PET-OMat-S (machine-learned potential) predicts that Dy1 Ir1 Si3 [I4mm] (uniaxial [100] strain of +1%) has an E_strain of 0.552 meV atom⁻¹ and a uniaxial stress σ (positive in tension) of 1.085 GPa.
PET-OMat-S (machine-learned potential) gives Cu1 Pt1 Zn4 [C2/m] a polycrystalline shear modulus in the Voigt-Reuss-Hill approximation of 26.87 GPa, an E_Hill of 74.81 GPa, a Poisson's ratio (Hill) of 0.392, a longitudinal sound velocity v_l (polycrystalline) of 3.858 km/s, a transverse acoustic velocity v_T in polycrystalline form of 1.625 km/s and a Debye temperature from elastic wave velocities of 226.2 K.
r2SCAN meta-GGA gives Be1 S1 Te1 Zn1 [R3m] (uniaxially strained by +1.6% along [0001], zero transverse strain) a ⟨d_NN⟩ of 2.363 Å, a minimum first-shell distance around Te of 2.460 Å and a longest Te–neighbour distance in the first coordination sphere of 2.548 Å.
PET-OMat-S (machine-learned potential) gives Ga1 Ge1 P1 [P3m1] an average volume per atom of 21.9 A^3/atom.